According to r2SCAN+rVV10, N2TeSe2 (C2/m) has an electron effective mass m* of 0.21 m_e.